First-principles data

RuCuAl3 (space group I4mm), (110) surface, 8.8 Å film by DFT-PBEsol (remark: doubtful) -> electronic density of states near the Fermi level (within about 0.2 eV) 0.398 states/eV per atom
TaW3S5Te3 (space group Pm), P atom occupying a S lattice site (site 2 of 5), site fraction 1/10 by rVV10 -> electronic density of states near the Fermi level (within about 0.4 eV) 0.416 states/eV per atom
ZrCo2Ni4 (space group I4/mmm) by DFT-HSE06 -> computed band gap 0.00 eV
Fe3O4 (space group Amm2), Sc atom occupying a Fe lattice site (site 1 of 2), site fraction 1/18 by DFT-r2SCAN -> a-axis length 9.842 angstrom, b lattice parameter 2.800 angstrom, c 9.835 angstrom, average bond length at the dopant site (6 nearest neighbors) 2.162 angstrom, atomic volume change ΔΩ/Ω_0 0.723 %